Calculated properties

HSE06 run on (110) ZrRhCuIn surface (space group F4̄3m), film thickness 4.5 Å (remark: doubtful: it includes the strain energy of another functional's geometry) finished: surface energy γ = 1.56 J/m²